DFT results

ωB97M-V//ωB97X-D3(BJ) run on the gas-phase dissociation ZrClBr2 → ZrBr2 + Cl (remark: not checked against measurements) finished: bond dissociation energy at 0 K = 5.24 eV
rev-vdW-DF2 run on Mo(PF3)5 adsorbed on Si-terminated hexagonal MoSi2(10-11) finished: net Bader charge on the adsorbate = -0.25 e, work function change on adsorption (one adsorbate per 1.78 nm²) = 0.32 eV, highest harmonic wavenumber of the adsorbate = 875 cm-1
B3LYP-D4/C-PCM run on second activated complex formed when an aqueous OH⁻ ion cleaves the silicon–oxygen bond of the SiO2 model compound Si(OSiH3)(OH)F-OSiH3, 3 further explicit waters, etchant at 1 mol/L, associative path; at this point: Si-O breaks finished: Si-O distance (bond to the leaving group) = 2.357 Å, magnitude of the imaginary frequency = 178 cm-1
DFT (r2SCAN) run on wurtzite GaN in P63mc, Li on Ga's site next to Si on Ga's site, charge -1, Cs symmetry (remark: further local modes may be missing) finished: bond length Si-N (the shortest at the defect) = 1.721 Å, net spin moment = 0 μB
r²SCAN-D4//PBE0-D3(BJ) run on gas-phase reaction InH2F → InH + HF (remark: not checked against measurements) finished: reaction enthalpy at 298 K = 95.8 kJ/mol
PBEsol ΔSCF on r²SCAN+rVV10 geometries run on hydroxylated α-Al2O3(0001), with 15.3 bridging OH per nm², surface O atom (bonded to H and 2 Al, and to Ga of the adsorbate; donating 2 H bonds to O; level with the adsorbate-free surface's top heavy atom) beside intact adsorbed GaF3, coverage 0.73 per nm² (remark: its lab check passed, but had no case like this) finished: core-level O 1s binding energy (from the vacuum level of the adsorbate-free surface, calibrated to one measured line) = 536.96 eV, core-level O 1s binding-energy shift (relative to the substrate's own line) = 2.62 eV
harmonic transition-state theory on optB88-vdW//rev-vdW-DF2 run on surface reaction Al(CH3CH(CH2)CH3)F2(ads) → AlF2(ads) + CH3CH(CH2)CH3(ads) on Al-terminated γ-TiAl(110) (remark: the same calculation in rev-vdW-DF2 missed its lab check on barriers) finished: log10 of the forward rate constant in s⁻¹ (200 °C) = 6.4, log10 of the forward rate constant in s⁻¹ (300 °C) = 7.5, log10 of the forward rate constant in s⁻¹ (400 °C) = 8.3, log10 of the backward rate constant in s⁻¹ (300 °C, per site at unit coverages) = 11.9, log10 of the reaction probability per collision from the gas (300 °C) = 0.0
r²SCAN+rVV10 run on host Zn-O bond close to the interface of an amorphous Al2O3 film on amorphous InGaZn4O7, 0.2 Å into the amorphous Al2O3 from interface 1, total charge 0, reaction: Zn-O + H2O → Zn-OH + H-O (remark: one path at one site in one model; not checked against measurements) finished: forward barrier = 1.39 eV, reverse barrier = 1.29 eV, reaction energy (final less initial state) = 0.10 eV
r²SCAN+rVV10 run on polar orthorhombic (Pca21) HfO2 with Ba on 3.12% of the cation sites and compensating vacancies on 1.56% of the O sites, stress-free, one quasi-random Hf31BaO63 cell (remark: not checked against measurements) finished: lattice constant a = 5.253 Å, lattice constant b = 5.019 Å, lattice constant c = 5.071 Å
hybrid DFT (HSE06) run on N_O in a-Ga2O3, at an O site with original Ga–O bond lengths of 1.83, 1.90 and 1.93 Å (remark: a learned potential made the glass; not checked against measurements, and a related check on crystals missed; one site in one model) finished: transition level above valence band (+1/-1) = 1.89 eV
HSE06+rVV10 on r²SCAN+rVV10 geometries run on Rh adatom on free-standing 1L 1H-MoSe2 with a V_Mo + 3V_Se defect complex of adjacent sites, cut from the upper face (remark: the same calculation in r2SCAN+rVV10 missed its lab check) finished: binding energy (at its deepest site, against the free atom, positive if bound) = 5.99 eV, energy relative to the free atom (at the transition state for passing through) = -5.40 eV, energy relative to an adatom on the pristine sheet (at its deepest site) = -3.57 eV, energy relative to an adatom on the pristine sheet (at the transition state for passing through) = -2.98 eV
hybrid DFT (HSE06) run on quartz (O2Si) in P3_221, no. 154, missing Si atom complexed with an interstitial Li atom, charge -2, spin 1/2, about C1 symmetry, nucleus: Si with 4 O at 1.60 to 1.64 Å, 1.6 Å from the atom with the most spin (remark: HSE06, which gave the structure, may spread the hole too far; the isotropic part lacks core polarization) finished: isotropic ²⁹Si hyperfine coupling a = 30.7 MHz, axial ²⁹Si hyperfine coupling b (A∥ = a + 2b) = 1.30 MHz
DFT (r2SCAN) run on amorphous InGaZnO4 quenched at 3 K/ps, 11 O atoms (those within 4 Å of the defect) at an O vacancy holding one H (charge +1; as H on metal; the missing O was bonded to 3 In; nearest metals In at 2.1 Å, In at 2.1 Å, In at 2.2 Å, Zn at 2.9 Å and Ga at 3.4 Å) (remark: not checked against measurements; a learned potential made the glass; without the cell's charged background, about 0.2 eV higher per unit of positive charge) finished: mean initial-state O 1s binding-energy shift (relative to the same atoms without the defect) = 0.27 eV
HSE06 on r²SCAN geometries run on amorphous In-Zn oxide (In:Zn = 1:3), O atom (neighbours Zn at 1.93 Å (which has 4 O), Zn at 1.95 Å (3 O), Zn at 1.95 Å (3 O), In at 2.22 Å (5 O); 2.48 Å from the defect) at an O vacancy (charge +1; the missing O was bonded to 1 In and 3 Zn; nearest metals Zn at 2.0 Å, Zn at 2.2 Å, In at 2.4 Å, Zn at 2.8 Å and Zn at 3.4 Å) (remark: a learned potential made the glass; it may ionize in a larger cell; this form is never the stable one in HSE06) finished: net s spin on the atom (in its PAW sphere) = 0.010 electrons, net p spin on the atom (in its PAW sphere) = 0.053 electrons
DFT (PBEsol) run on Ni_6 on θ-TaN(0001) terminated by 1 ML NH at the next N sites (remark: an idealized termination; the same calculation in r2SCAN+rVV10 missed its lab check; reactions weren't searched for, so a lower one may exist) finished: energy of a form that breaks surface bonds, relative to the lowest intact form = -1.81 eV
scalar-relativistic PBE0 run on an isolated pair of neutral S and Ru atoms, lowest electronic state found, head-on collision, by centre-of-mass energy (remark: not checked against measurements) finished: distance of closest approach (at 1 eV) = 1.620 Å, distance of closest approach (at 3 eV) = 1.558 Å, distance of closest approach (at 10 eV) = 1.420 Å, distance of closest approach (at 30 eV) = 1.238 Å, distance of closest approach (at 100 eV) = 1.002 Å, distance of closest approach (at 300 eV) = 0.784 Å
r²SCAN-D4//ωB97X-D3(BJ) run on abstraction reaction CuCl(g) + SiH3(g) → Cu(g) + SiH3Cl(g) (remark: the same calculation in ωB97M-V missed its lab check on activation energies; the saddle lies below the separated products) finished: activation enthalpy at 298 K (from separated reactants, doublet path) = -92.1 kJ/mol
PBEsol (partly with r²SCAN force constants) + T-matrix and Boltzmann transport run on zinc-blende GaP in F-43m, As on P's site, neutral, 1e20 defects/cm³ (remark: the same calculation in r2SCAN missed its lab check) finished: mean phonon-defect scattering rate from the mass change alone (0.5 THz) = 0.0045 ns⁻¹, mean phonon-defect scattering rate from the mass change alone (1 THz) = 0.085 ns⁻¹, mean phonon-defect scattering rate from the mass change alone (1.5 THz) = 0.62 ns⁻¹, mean phonon-defect scattering rate from the mass change alone (2 THz) = 4.1 ns⁻¹, mean phonon-defect scattering rate from the mass change alone (3 THz) = 12 ns⁻¹
harmonic transition-state theory on optB88-vdW//rev-vdW-DF2 run on splitting of chemisorbed SiBr2Cl2 into adsorbed SiBr2Cl and a chlorine adatom on Si-terminated C54-type TiSi2(111) (remark: the same calculation in rev-vdW-DF2 missed its lab check on barriers) finished: log10 of the forward rate constant in s⁻¹ (200 °C) = 6.6, log10 of the forward rate constant in s⁻¹ (300 °C) = 7.7, log10 of the forward rate constant in s⁻¹ (400 °C) = 8.4, log10 of the backward rate constant in s⁻¹ (300 °C, per site at unit coverages) = 0.7, log10 of the reaction probability per collision from the gas (300 °C) = -4.8
LAK on r²SCAN geometries run on In-Ga-Zn oxide (amorphous, 2:2:1 metal atomic ratio), O atom (bonded to 1 In and 3 Ga at 1.86 to 2.29 Å), quenched sample no. 1, free of defects (remark: such values missed their lab check; a learned potential made the glass) finished: quadrupole coupling C_Q of ¹⁷O = -1.66 MHz
LAK on r²SCAN geometries run on amorphous In-Ga oxide (In:Ga = 1:2), O atom (neighbours Ga at 1.83 Å (which has 4 O), In at 2.09 Å (5 O), In at 2.23 Å (6 O); 2.51 Å from the defect) at an O vacancy holding two H (charge +1; as H2; the missing O was bonded to 4 Ga; nearest metals Ga at 1.9 Å, Ga at 2.2 Å, Ga at 2.3 Å, Ga at 2.3 Å and Ga at 3.3 Å) (remark: a learned potential made the glass; this form is never the stable one in HSE06) finished: net s spin on the atom (in its PAW sphere) = 0.007 electrons, net p spin on the atom (in its PAW sphere) = 0.047 electrons
CCSD(T)//ωB97X-D3(BJ) run on gaseous W(PF3), name: (trifluorophosphine)tungsten (remark: not checked against measurements; a ground state's spin is unsure; spin-contaminated) finished: vertical electron affinity = 1.36 eV
r²SCAN+rVV10 run on one Ag atom on free-standing monolayer 1H-MoSe2 with one Se vacancy in the upper face, where it lands from below (remark: this method missed its lab check) finished: height above the sheet's mid-plane = -3.57 Å
r²SCAN+rVV10 run on F-terminated m-HfO2(-111) (18.3 F nm⁻²), surface F atom (bonded to Hf; 0.5 Å below the adsorbate-free surface's top heavy atom) beside intact adsorbed HCOOH, surface concentration Γ = 0.76 nm⁻² (remark: the surface is metastable, as it has a lower form; a bond of the surface opens) finished: bond length F-Hf = 1.91 Å
ωB97X-D3(BJ) run on gaseous BBr2(SH)⁻, doublet, anion of: dibromo(sulfanyl)borane finished: zero-point energy = 0.362 eV, lowest harmonic wavenumber = 112 cm-1, highest harmonic wavenumber = 2588 cm-1
DFT (LDA) run on perovskite-structured BiScO3, monodomain R3c crystal, stress-free lattice, a ≤ b ≤ c in the pseudocubic frame, fixed-strain values at 0 K (remark: not checked against measurements; the cell is polar, so this may be a frozen ferroelectric's response) finished: permittivity between fields of ±1 MV/cm (along a) = 40.1, polarization induced by 1 MV/cm (along a, in the stiffer sense) = 3.26 μC/cm², energy density stored at 1 MV/cm (along a, in the stiffer sense) = 1.60 J/cm³, polarization induced by 1 MV/cm (along a, in the softer sense) = 3.67 μC/cm², energy density stored at 1 MV/cm (along a, in the softer sense) = 1.86 J/cm³
ωB97M-V//ωB97X-D3(BJ) run on gas-phase bond fission of NOI yielding NI + O (remark: not checked against measurements) finished: bond dissociation energy at 0 K = 5.43 eV
a collision-limit estimate on PBE0-D3(BJ) run on the gas-phase reaction HfCl3(OSiH3) → HfCl3 + OSiH3 (remark: not checked against measurements) finished: log10 of an upper bound on the high-pressure rate constant in s⁻¹ (200 °C) = -43.5, log10 of an upper bound on the high-pressure rate constant in s⁻¹ (300 °C) = -32.7, log10 of an upper bound on the high-pressure rate constant in s⁻¹ (400 °C) = -25.0
DFT (LDA) run on wurtzite GaN with 8.33% Gd on the cation sublattice, 0 GPa, Ga44Gd4N48 quasirandom supercell, single configuration (remark: the same calculation in r2SCAN+rVV10 missed its lab check) finished: optical permittivity perpendicular to c = 5.97, optical permittivity along c = 6.12
CCSD(T)//ωB97X-D3(BJ) run on dissociative (e,2e) reaction of gas-phase ScCl2Br leading to neutral ScClBr and the Cl⁺ ion (remark: not checked against measurements) finished: thermochemical threshold energy at 0 K = 18.31 eV
a collision-limit estimate on PBE0-D3(BJ) run on gas-phase reaction BCpCl2 → BCpCl + Cl (remark: not checked against measurements) finished: log10 of an upper bound on the high-pressure rate constant in s⁻¹ (200 °C) = -34.8, log10 of an upper bound on the high-pressure rate constant in s⁻¹ (300 °C) = -25.8, log10 of an upper bound on the high-pressure rate constant in s⁻¹ (400 °C) = -19.4
scalar-relativistic r²SCAN run on pair of neutral Ar and Cs atoms in vacuum, lowest-energy state found, separate α and β spatial orbitals finished: expectation value of S² (1.2 Å apart) = 3.76, expectation value of S² (1.3 Å apart) = 0.77, expectation value of S² (1.4 Å apart) = 0.83, expectation value of S² (1.5 Å apart) = 0.75, expectation value of S² (1.6 Å apart) = 0.75, expectation value of S² (1.8 Å apart) = 0.75